Calculated properties

ferroelectric orthorhombic HfO2, zirconium dopant on a hafnium site neighboring a fluorine dopant on an oxygen site, charge 0, spin 1/2, on the O site with 3 Hf at a mean 2.10 Å, about C1 symmetry, nucleus: F with 1 Zr at 2.21 Å, 2 Hf at 2.24 to 2.26 Å and 1 O at 2.45 Å, part of the defect, 2.21 Å from the atom with the most spin
functional: PBEsol on HSE06 geometries
remark: the electron may be partly the host's own; in a test radical the isotropic part was over 25% off the all-electron value
Fermi contact hyperfine constant for ¹⁹F: -3.08 MHz
anisotropic ¹⁹F hyperfine constant b (A∥ = a + 2b): 7.15 MHz

Ru substituting for Mo at the (112)[1-10] symmetric tilt grain boundary in C11b MoSi2, 4.89 solute atoms per nm²
functional: r²SCAN
shortest ruthenium-silicon distance: 2.46 Å
shortest ruthenium-molybdenum distance: 3.06 Å
Bader-analysis charge state of the ruthenium solute (negative = electrons gained): -0.72 e
expansion normal to the boundary relative to the clean boundary: 0.00 Å

free-standing Al2O3(010) (θ parent phase, C2/m, thickness of 10 cation layers), indexed on a 11.8 × 2.9 × 5.6 Å cell, bare
functional: r²SCAN+rVV10
remark: not checked against measurements
σ_surf along the 5.61 Å cell vector (tension-positive convention): -0.40 N/m
surface stress σs perpendicular to the 5.61 Å cell vector (negative if compressive): 3.42 N/m

B-N bond hydrolysis (aq) of the BN cluster model B(NH2)(OH)-NHB(NH2)2, 3 further explicit waters, in pure water, associative path
functional: ωB97M-V/SMD//B3LYP-D4
remark: this method missed its lab check
ΔGRC relative to isolated reactants (T = 25 °C): 16.3 kJ/mol
relative free energy ΔG of the adduct IM1 at 25 °C (separated reactants taken as zero): 77.7 kJ/mol
Gibbs free energy change from the isolated reactants to the second transition state (involving 3 H transfers) at 25 °C: 85.9 kJ/mol
Gibbs free energy of the second intermediate (adduct) relative to the separated reactants at 25 °C: 8.4 kJ/mol
G_rel of the 3rd intermediate (adduct, T = 25 °C, zero at isolated reactants): 33.2 kJ/mol
fourth transition-state free energy with respect to infinitely separated reactants (hydrogen transfer, 25 °C): 34.2 kJ/mol

distorted form of the adsorbate-free c-TaN(100) surface, surface Ta atom (bonded to 5 N, and to Cl of the adsorbate; 0.7 Å below the adsorbate-free surface's top heavy atom; one of 2 alike) beside intact adsorbed TiCl4, coverage 0.65 per nm²
functional: PBEsol ΔSCF on r²SCAN+rVV10 geometries
remark: its lab check passed, but had no case like this; the thin slab distorts; the surface is metastable, as it has a lower form; the slab is probably too thin, so it may be 0.4 eV off
Ta 4f7/2 binding energy shift relative to the substrate peak: 0.02 eV

zinc-blende SiGe [F-43m], interstitial vanadium (V, which isn't a vacancy), an ordered alloy, charge +1, spin 2, about Td symmetry, nucleus: Si with 4 Ge at 2.40 Å, 4.62 Å from the atom with the most spin, mean of 12 alike
functional: DD-PBE0 on HSE06 geometries
remark: the ground state is unsure; a mean over unlike nuclei or directions
atomic spin population (Voronoi partitioning): 0.006 electrons

interstitial H near the interface of HfO2/SiO2 on Si(001), 4.8 Å into the amorphous HfO2 from interface 2, the first interface of SiO2 with HfO2, bonded to 1 O at charge +1, bonded to 3 Hf at charge -1
functional: HSE
remark: one site in one model; one charge is only metastable; the H stays a proton, with its electrons on the stack's own atoms; this method missed its lab check
(+1/0) charge transition level above the Si VBM: 1.49 eV
energy from the +1/0 defect level up to the conduction band minimum of silicon: -0.37 eV
ε(+1/0) − E_VBM, a-SiO2: 5.04 eV
depth of the (+1/0) defect level below the conduction band edge of amorphous SiO2: 2.43 eV
ε(+1/0) − E_VBM, a-HfO2: 4.72 eV
depth of the (+1/0) defect level below the conduction band edge of amorphous HfO2: 0.83 eV

a-InGaZnO (In:Ga:Zn = 1:1:2), O atom (bonded to 1 In and 2 Zn; 2.97 Å from the defect) at an O vacancy with one H 2.2 Å away (charge -1; as H on metal; the missing O was bonded to 2 Ga and 1 Zn; the metals nearest to the vacant site are Ga at 1.6 Å, Zn at 1.7 Å, Ga at 2.7 Å, Zn at 3.1 Å and Zn at 3.2 Å)
functional: r²SCAN
remark: not checked against measurements; a learned potential made the glass; metals trap two of the electrons, and in HSE06 such forms are almost never as stable as charge +1; includes a lasting rearrangement of the glass; without the cell's charged background, about 0.2 eV higher per unit of positive charge; with the core hole its sign may differ
initial-state O 1s core-level shift (CLS) from the mean O binding energy in the defect-free film: -0.61 eV
initial-state O 1s core-level binding energy shift relative to the same atom in the defect-free structure: -0.12 eV

SnSSe (Se-Sn-S from the bottom) on SnSe2 bilayer midway between AbC AbC and AbC BcA stacking, sites lettered from the bottom, anions in capitals, strained to a common lattice
functional: r²SCAN+rVV10
remark: not checked against measurements
total energy referenced to the AbC AbC stacking order: 22.45 meV per unit cell
interlayer spacing d (between the facing atomic planes): 3.310 Å
potential step ΔV (upper minus lower vacuum): -299.7 mV

gaseous La(NEtMe)2(OH), name: bis(ethylmethylamido)(hydroxo)lanthanum
functional: ωB97M-V//ωB97X-D3(BJ)
cation relaxation energy (E_relaxed − E_neutral geometry): -0.71 eV
energy change on structural relaxation of the anion after vertical electron attachment: -0.06 eV

InGaZnO4 in the amorphous phase, Ga atom (bonded to 4 O; 3.94 Å from the defect) at an O vacancy with one H 2.3 Å away (charge -1; as H on metal; the missing O was bonded to 3 In and 1 Ga; the metals nearest to the vacant site are In at 1.9 Å, In at 1.9 Å, Ga at 2.1 Å, In at 2.6 Å and Ga at 3.6 Å)
functional: r²SCAN
remark: such values missed their lab check; a learned potential made the glass; it may ionize in a larger cell; metals trap two of the electrons, and in HSE06 such forms are almost never as stable as charge +1
⁷¹Ga NMR quadrupolar coupling parameter C_Q: -15.8 MHz
EFG tensor asymmetry: 0.80

gaseous TiCl(OH)3, name: chlorotrihydroxotitanium
functional: G0W0@ωB97X-D3(BJ)//ωB97X-D3(BJ)
remark: not checked against measurements
binding energy of the occupied level numbered 1 from the HOMO, degenerate sets counted once: 11.2 eV
binding energy of the occupied level numbered 2 from the HOMO, degenerate sets counted once: 12.3 eV
binding energy of the occupied level numbered 3 from the HOMO, degenerate sets counted once: 12.4 eV
binding energy of the occupied level numbered 4 from the HOMO, degenerate sets counted once: 12.8 eV
binding energy of the occupied level numbered 5 from the HOMO, degenerate sets counted once: 13.3 eV
binding energy of the occupied level numbered 6 from the HOMO, degenerate sets counted once: 17.3 eV

EtSH adsorbed on fluorinated anatase TiO2(001), with 4.7 terminal F per nm², coverage 0.78 per nm², intact
functional: r²SCAN+rVV10
remark: the real surface's reconstruction is left out
energy cost of deforming the surface to its adsorbed geometry: 0.65 eV
deformation energy of the adsorbate: 0.03 eV
adsorbate-surface interaction energy E_int at the adsorbed geometry: -1.65 eV
nonlocal dispersion contribution to the adsorption energy: -0.34 eV

B1 MgO, gold dopant on a magnesium site, charge +1, spin 1, about Oh symmetry, nucleus: Mg with 6 O at 2.06 to 2.10 Å, 4.26 Å from the atom with the most spin, mean of 6 alike
functional: HSE
remark: the isotropic part lacks core polarization
²⁵Mg isotropic hyperfine coupling constant: -1.48 MHz
axial component b of the ²⁵Mg hyperfine tensor (A∥ = A_iso + 2b): -0.29 MHz

HBr/Ge(100) at a coverage of 0.8 HBr per nm² (starting from the clean p(2×2) buckled-dimer surface), recoil ejection of GeBr from the surface, kick along the outward normal to the group GeBr as a whole, which has 3 Ge-Ge bonds to the surface and whose Ge lies 2.23 Å below the highest atom, 1.28 nm² cell at 0 K, one trajectory after a recoil of 7.327 eV
functional: r²SCAN molecular dynamics
surface-normal KE of GeBr at 18.39 fs: 6.51 eV
surface-normal KE of GeBr at 35.99 fs: 5.06 eV
surface-normal KE of GeBr at 57.99 fs: 3.81 eV
surface-normal KE of GeBr at 82.19 fs: 2.89 eV
surface-normal KE of GeBr at 108.59 fs: 2.17 eV
surface-normal KE of GeBr at 141.59 fs: 1.50 eV

a-InGaZnO (In:Ga:Zn = 3:1:2), O atom (bonded to 3 In and 1 Zn; 3.67 Å from the defect) at interstitial H (charge +1; as a hydroxyl; nearest metals In at 2.4 Å, In at 2.4 Å, Ga at 2.4 Å, Zn at 2.6 Å and Zn at 3.2 Å)
functional: r²SCAN
remark: such values missed their lab check; a learned potential made the glass
¹⁷O NMR quadrupolar coupling parameter C_Q: -2.11 MHz
EFG tensor asymmetry: 0.77

monoclinic ZrO2 [P21/c], F on O's site next to Ga on Zr's site, charge +1, spin 1/2, on the O site with 3 Zr at a mean 2.09 Å, about C1 symmetry, nucleus: Zr with 7 O at 2.03 to 2.30 Å, 2.3 Å from the atom with the most spin
functional: r²SCAN on HSE06 geometries
remark: a lower, rearranged state exists
CQ(⁹¹Zr): -27.6 MHz
atomic spin population (Voronoi partitioning): -0.012 electrons

AlAs [F-43m], Cu interstitial at the As core of the perfect 60° dislocation, Burgers vector 1/2⟨110⟩, line along ⟨110⟩, glide plane (111), core structure: glide set, with a 5/7 ring and a single period, one defect per 16.1 Å of line
functional: r²SCAN
remark: this method missed its lab check in Si; includes the potential of a charged line, which depends on the cell
binding energy to the dislocation (positive = attractive) at a Fermi level 0.41 eV above the VBM: 1.26 eV
binding energy to the dislocation (positive = attractive) at a Fermi level 1.35 eV above the VBM: 1.31 eV

Ga2O3 in the amorphous phase, O atom (bonded to 3 Ga; 2.69 Å from the defect) (the higher in shift of 2 such) at an O vacancy (charge +2; the missing O was bonded to 3 Ga; nearest metals Ga at 1.9 Å, Ga at 2.4 Å, Ga at 2.7 Å, Ga at 3.0 Å and Ga at 3.2 Å)
functional: r²SCAN
remark: not checked against measurements; a learned potential made the glass; without the cell's charged background, about 0.2 eV higher per unit of positive charge; with the core hole its sign may differ
initial-state O 1s core-level shift (CLS) from the mean O binding energy in the defect-free film: 0.63 eV
initial-state O 1s core-level binding energy shift relative to the same atom in the defect-free structure: 0.32 eV

SiO2(101) (α-cristobalite, 4.9 F nm⁻²), Zr atom (in C9H17N2Zr; bonded to 2 N and 5 C, and to F of the surface) of reacted ZrCp(NMe2)3 (split into C9H17FN2Zr (with F from the slab, with no bond to the surface) and C2H6N (on Si)), coverage 0.61 per nm²
functional: PBEsol ΔSCF on r²SCAN+rVV10 geometries
remark: its lab check passed, but had no case like this; its calibration, in a metal, may not carry over; other products may be lower; less sure for a transition metal in a compound
Zr 3d5/2 BE (vs. E_vac of the adsorbate-free surface, one-point calibration to experiment): 186.14 eV

SiMe3(NHSiMe3) adsorbed on fluorinated rutile SnO2(110), with 4.7 terminal F and 4.7 bridging F per nm², coverage 0.78 per nm², intact
functional: RPBE-D3//r²SCAN+rVV10
remark: not checked against measurements; the gap nearly closes, so it's sensitive to the cell and method; depends on the slab's thickness
energy of adsorption, negative when adsorption is favorable: -1.17 eV

NbC [Fm-3m], indium diffusion via vacancies, on Nb's site, paired with a vacancy of Nb
functional: RPBE on r²SCAN geometries
remark: the same calculation in r2SCAN missed its lab check; the ideal crystal is unstable in this method; an upper bound
activation energy of diffusion at a fixed vacancy concentration: 3.64 eV

Bi3SbTe6 [R-3m], interstitial Si, an ordered alloy
functional: HSE
remark: a lower state may be missing; a further charge may be stable; this method missed its lab check
most positive stable charge: 4 e
lower limit of the stable charge states: 0.00 e

amorphous In-Ga oxide (In:Ga = 3:1), Ga atom (bonded to 4 O; 3.90 Å from the defect) at an O vacancy with one H 3.6 Å away (charge -1; as H on metal; the missing O was bonded to 3 In and 1 Ga; the metals nearest to the vacant site are Ga at 1.3 Å, In at 1.7 Å, In at 2.6 Å, In at 2.6 Å and In at 3.7 Å)
functional: HSE06 on r²SCAN geometries
remark: such values missed their lab check; a learned potential made the glass; metals trap two of the electrons, and in HSE06 such forms are almost never as stable as charge +1
⁷¹Ga NMR quadrupolar coupling parameter C_Q: -14.8 MHz

reaction SiH3N(CH3)2* → N(CH3)2* + SiH3* on Ni/Si-terminated NiSi(111) precovered with 6.9 Cl per nm², 1.16 nm² cell
functional: harmonic transition-state theory on rev-vdW-DF2
remark: this method missed its lab check on clean surfaces' barriers; the layer rearranges into a higher form than its reference, and a lower one may exist; only an estimate, as no saddle converged; may be too fast, as any rise to the separated fragments isn't counted
log10 of the forward rate coefficient in s⁻¹ at 200 °C: -3.8
log10 of the forward rate coefficient in s⁻¹ at 300 °C: -1.2
log10 of the forward rate coefficient in s⁻¹ at 400 °C: 0.6
log10 γ (reaction probability per gas-phase collision with the surface, no blocking by the layer, 300 °C): -12.9

(0001) GaN capped with Al2O3, O atom (bonded to 4 Ga at 1.97 to 2.14 Å; 0.2 Å from the defect's centre; 1.6 Å into the GaN from the interface at the Ga face (0001) of GaN) at an N vacancy (charge +3; 1.5 Å into the GaN from the interface at the Ga face (0001) of GaN) in a stack
functional: r²SCAN ΔSCF on HSE06 geometries
remark: atoms' shifts narrowly missed their lab check; one small model of the interface; the glass has partly ordered; includes a wider rearrangement of the stack; atoms move off their sites
defect-induced shift in the O 1s binding energy of the same atom: 1.15 eV

β-Si3N4(0001) with 6.0 OH and 6.0 NH per nm², after replacing 6.0 OH per nm² by Br, 1.50 nm² cell
functional: r²SCAN+rVV10
remark: the starting surface has a lower form
average Bader charge on added Br atoms coordinated to 1 Si: -0.72 e
mean Br-Si bond length for added bromine bonded to 1 Si: 2.242 Å

zinc blende GaP, antisite gallium on the phosphorus sublattice, net spin 3 μB at charge +1 and 2 μB at charge 0
functional: r²SCAN
remark: the spin is unsure; a lower electronic state was found; such values missed their lab check
emission bandwidth at 0 K for electron capture by a center of charge +1: 0.19 eV

Ti–O scission reaction between HCl and a water-solvated titanium silicate cluster (Ti(OH)3-OSi(OH)3), 3 further explicit waters, etchant at 1 mol/L, its parts already together, a path on which the metal first binds the new group
functional: ωB97M-V/C-PCM//B3LYP-D4
remark: this method missed its lab check; the vibrations don't confirm a saddle; includes the metal's uptake of water; the metal may hold too few waters; forms with a further bridge, which can be much lower, were left out
TS3 free energy vs. free reactants (Ti-O bond rupture, 25 °C): -5.4 kJ/mol

Ca-Zr co-doped wurtzite GaN with 16.7% Ca and 16.7% Zr on the cation sites, (0001) film at +2% biaxial strain, one quasi-random Ga32Ca8Zr8N48 cell
functional: GGA-PBEsol
remark: not checked against measurements
clamped static relative permittivity perpendicular to the c axis: 12.85
static relative permittivity εr along c at constant strain: 16.53

breaking of the In-O bond in a cluster model of In2O3, In(OH)2(H2O)-OIn(OH)2(H2O), by aqueous H2O2 along a pathway that preserves the latter's O-O bond, 3 further explicit waters, etchant at 1 mol/L, a path on which the metal first binds the new group
functional: ωB97M-V/SMD//B3LYP-D4
remark: this method missed its lab check; the change with temperature is unreliable; the metal has fewer neighbors than in many solids, so may react far more easily than its film; the metal may hold too few waters; ωB97M-V's barriers on metals are below measured ones; forms with a further bridge, which can be much lower, were left out
Gibbs free energy barrier at 80 °C (largest rise from the reactants or any preceding minimum): 39.6 kJ/mol
log10 k (Eyring, per bond, k in s⁻¹, 80 °C, 1 M etchant): 7.0

a-InGaZnO (In:Ga:Zn = 1:2:1), Ga atom (bonded to 4 O; 2.98 Å from the defect) at interstitial H (charge -1; as H on metal; nearest metals Zn at 1.6 Å, Ga at 1.9 Å, Ga at 3.0 Å, Ga at 3.1 Å and Ga at 3.2 Å)
functional: r²SCAN
remark: not checked against measurements; a learned potential made the glass; usually not the lowest form at this charge; without the cell's charged background, about 0.2 eV higher per unit of positive charge; with the core hole its sign may differ
initial-state Ga 1s core-level shift (CLS) from the mean Ga binding energy in the defect-free film: -0.04 eV
initial-state Ga 1s core-level binding energy shift relative to the same atom in the defect-free structure: 0.05 eV